DFT results

Task: estimate the HISS result for interstitial O near the interface of amorphous ZrO2 on amorphous Al2O3 (4.4 Å into the amorphous ZrO2 from interface 2, bonded to 2 O + 1 Zr at charge +2, bonded to 3 Zr at charge -2) (remark: one site in one model; shallow levels aren't counted; includes a wider rearrangement of the stack; the defect moves or rebonds away from this site; its depth differs with its charge).
Answer: thermodynamically stable charge state with E_F at the valence band maximum of amorphous ZrO2 2 e and equilibrium charge state at E_F = E_C in a-ZrO2 -2 e

Q: What does r2SCAN meta-GGA give for V_O near the a-ZrO2/a-SiO2 interface (1.2 Å into the amorphous ZrO2 from interface 1) (remark: one site in one model; shallow levels aren't counted; the defect moves or rebonds away from this site; a lower structure may be missing)?
A: The thermodynamically stable charge state with E_F at the valence band maximum of amorphous ZrO2 is 2 e and the equilibrium charge state at E_F = E_C in a-ZrO2 is 0.00 e.